When the complex formed by hafnium substituting for yttrium and calcium substituting for yttrium (HfY–CaY) in C-type yttrium oxide (charge 0, on the Y site with 6 O at 2.25 to 2.33 Å and the Y site with 6 O at 2.28 Å, atom: Ca with 6 O at 2.35 to 2.46 Å, part of the defect) is calculated with HSE06 ΔSCF on r2SCAN geometries (remark: such values missed their lab check, which had only other elements), the core-level Ca 2p binding-energy shift (relative to Ca on Y's site at charge -1) is 0.38 eV.

We ran HSE06 ΔSCF on r2SCAN geometries on Ca on La's site next to Hf on Al's site in rhombohedral LaAlO3 in R-3c (charge 0, atom: Ca with 12 O at 2.45 to 3.06 Å and 1 Al at 3.11 Å, part of the defect) (remark: such values missed their lab check, which had only other elements) and found that its core-level Ca 2p binding-energy shift (relative to Ca on La's site at charge -1) is 0.13 eV.